First-principles data

r2SCAN run on CaPtGe (Pnma), anion: Ge finished: hydrolysis energy (forming GeH4) = -1.54 eV per H₂O